When the (0 1 0) surface of Zr2CoNi (space group P21/m) (slab thickness = 8.0 Å) is calculated with HSE12, the calculated band gap is 0.00 eV.
We ran DFT-r2SCAN on a B_{i}^{0} center in ZrTaC2 (space group R-3m) (32-atom simulation cell, with respect to the elemental phases) and found that its formation energy is 3.23 eV.
When CuHfP2 (space group P4/nmm) is calculated with DFT-HSE06 (remark: doubtful: it includes the strain energy of another functional's geometry), the formation energy is -0.78 eV/atom.
When PbB2Se4 (space group I422) is calculated with DFT-r2SCAN, the lattice constant a is 7.533 Å and the lattice constant c is 5.512 Å.
When W substituting for Ta in Ba2AlTaO6 (space group Fm-3m) (1 in 4) is calculated with optB88-vdW, the net spin moment of the cell is 1 μB and the largest spin moment on one atom is 0.627 μB.
When CrB-type YSi (space group Cmcm) is calculated with r2SCAN+D3(BJ)-ATM, the volume is 21.5 Å³/atom.
We ran DFT-r2SCAN on the (1 1 0) surface of half-Heusler ThRhSb (slab thickness = 9.4 Å) and found that its calculated band gap is 0.46 eV.
When a Pb_{Mg} center in MgWPt2 (space group P4/mmm) (on 1 of 8 sublattice sites) is calculated with r2SCAN-L (remark: doubtful: it includes the strain energy of another functional's geometry), the substitution energy is 2.04 eV.